{"formula": "dehydrated a-SiO2 (strained, exposed Si sites, 1.4 free OH nm⁻²)", "case": "S atom (bonded to H and C, and to Si of the surface) of intact adsorbed MeSH, coverage 0.69 per nm²", "xc": "r2SCAN ΔSCF on r2SCAN+rVV10 geometries", "remark": "its lab check passed, but had no case like this; one small patch, and a learned potential made the glass; the surface is metastable, as it has a lower form", "sulfur 2p3/2 ionisation energy referred to the adsorbate-free surface's vacuum level after calibration against a single measured line [eV]": 171.19}
{"formula": "bare Ru(0001)", "case": "S atom (bonded to H and C, and to 2 Ru of the surface) of intact adsorbed BuSH, coverage 0.99 per nm²", "xc": "PBEsol ΔSCF on r2SCAN+rVV10 geometries", "remark": "its lab check passed, but had no case like this; at best metastable, as a reacted form is lower", "EB(S 2p3/2) (EF = 0, calibrated to one experimental line) [eV]": 163.98}
{"formula": "bare RuAl(110)", "case": "S atom (in C2H5S; bonded to C, and to 2 Ru of the surface) of reacted EtSH (split into C2H5S (on Ru) and H (on Ru)), coverage 1.00 per nm²", "xc": "RPBE ΔSCF on r2SCAN+rVV10 geometries", "remark": "its lab check passed, but had no case like this; other products may be lower", "EB(S 2p3/2) (EF = 0, calibrated to one experimental line) [eV]": 162.29}
{"formula": "clean (110) surface of NiAl", "case": "S atom (bonded to 2 C, and to Ni of the surface) of intact adsorbed thiophene, coverage 1.08 per nm²", "xc": "r2SCAN ΔSCF on r2SCAN+rVV10 geometries", "remark": "its lab check passed, but had no case like this", "EB(S 2p3/2) (EF = 0, calibrated to one experimental line) [eV]": 163.12}
{"formula": "β-Si3N4(0001) slab terminated by 6.0 NH2 and 6.0 NH per square nanometer of surface", "case": "S atom (bonded to N of the surface; accepting 2 H bonds from N) of adsorbed atomic S, coverage 0.67 per nm²", "xc": "r2SCAN ΔSCF on r2SCAN+rVV10 geometries", "remark": "its lab check passed, but had no case like this; at best metastable, as a reacted form is lower", "sulfur 2p3/2 ionisation energy referred to the adsorbate-free surface's vacuum level after calibration against a single measured line [eV]": 165.14}
{"formula": "clean α-Al2O3(0001)", "case": "S atom (in SH; bonded to H, and to Al of the surface) of reacted H2S (split into SH (on Al) and H (on O)), coverage 0.73 per nm²", "xc": "HSE06 ΔSCF on r2SCAN+rVV10 geometries", "remark": "its lab check passed, but had no case like this; other products may be lower", "sulfur 2p3/2 ionisation energy referred to the adsorbate-free surface's vacuum level after calibration against a single measured line [eV]": 166.94}
{"formula": "(-111)-oriented monoclinic HfO2 after surface hydroxylation (2.3 × 10¹⁴ terminal and 2.3 × 10¹⁴ bridging OH groups/cm²)", "case": "S atom (in CH3O3S; bonded to 3 O and C) of the adsorbed product of the step OH* + MeSO3H → O3SMe* + H2O, coverage 0.76 per nm²", "xc": "r2SCAN ΔSCF on r2SCAN+rVV10 geometries", "remark": "its lab check passed, but had no case like this; the product may have lower forms", "sulfur 2p3/2 ionisation energy referred to the adsorbate-free surface's vacuum level after calibration against a single measured line [eV]": 173.87}
{"formula": "hydroxyl-terminated wurtzite ZnO(0001) with bridging OH at a surface density of 5.6 nm⁻²", "case": "S atom (in SH; bonded to H, and to Zn of the surface; accepting an H bond from O) of reacted H2S (split into SH (on Zn) and H (on O)), coverage 0.92 per nm²", "xc": "PBEsol ΔSCF on r2SCAN+rVV10 geometries", "remark": "its lab check passed, but had no case like this; the slab has an unscreened polarization field; the slab's own field lowers the top's lines by roughly 0.2 eV against the substrate's; other products may be lower", "sulfur 2p3/2 ionisation energy referred to the adsorbate-free surface's vacuum level after calibration against a single measured line [eV]": 165.37}